First-principles data

compound; space group; theory; result
C14H12BF2NO2; Cc, no. 9; r²SCAN+rVV10; "density-of-states mass of conduction electrons 11 mₑ; electron effective density of states (Nc) at 300 K 9.7e+20 per cm³; energy difference between the first and second conduction bands 0.00 eV; m_h 7.7 mₑ; density-of-states mass m_d* for holes 11 mₑ; N_V (300 K) 9.1e+20 per cm³"
YAg4Zn2; I4/mmm; DFT (r2SCAN); "ε_2^inter(3 eV) 11; ε_2^inter(5 eV) 4.6"
Mg6PdPt5; Cmmm, no. 65; DFT (r2SCAN); density of states at the Fermi level with spin-orbit coupling 0.21 per eV per atom
Fe3Pd3Pt2; Cmmm; DFT (r2SCAN); density of states at the Fermi level with spin-orbit coupling 0.54 per eV per atom